DFT results

## uncoated MgO(100) substrate, ordered monolayer of the alcohol C12H26O (R-OH → RO* + H*, R = dodecyl, H* on a surface anion), areal density 4.55 nm⁻², 2-molecule supercell
BEEF-vdW on rev-vdW-DF2 geometries results
remark: not checked against measurements; protons moved, so the layer isn't quite the equation's product
ΔE_rxn per molecule (vs uncoated surface + gas, negative if favourable): -1.31 eV

## H-modified Mo(110) (1.2 H nm⁻² added to the bare surface), recoil ejection of Mo from the surface, Mo given 7.981 eV along the outward surface normal, 10 Mo-Mo and 1 Mo-H bonds to the rest of the surface, Δz = 1.11 Å below the highest atom, 0.84 nm² cell, 0 K, single run
r2SCAN molecular dynamics results
E_kin,⊥ of the Mo atom at 13.99 fs: 6.99 eV
E_kin,⊥ of the Mo atom at 27.19 fs: 5.83 eV
E_kin,⊥ of the Mo atom at 42.59 fs: 4.66 eV
E_kin,⊥ of the Mo atom at 60.19 fs: 3.52 eV
E_kin,⊥ of the Mo atom at 79.99 fs: 2.50 eV
E_kin,⊥ of the Mo atom at 106.39 fs: 1.60 eV

## cubic hafnium nitride (HfN) (No. 225), magnesium interstitial defect
r²SCAN results
remark: not checked against measurements
dissolution energy of Mg, referenced to bulk Mg: 9.73 eV

## an N vacancy with added 2 H near the interface of Al2O3 on Al0.25Ga0.75N(0001), 1.5 Å into the Al0.25Ga0.75N from interface 1, the Ga face, (0001), of Al0.25Ga0.75N against Al2O3
TASK results
remark: one site in one model; a metastable level in HSE06; the same calculation in HSE06 missed its lab check
(+1/0) charge transition level above the VBM of Al0.25Ga0.75N: 3.05 eV
(0/-1) charge transition level above the VBM of Al0.25Ga0.75N: 2.21 eV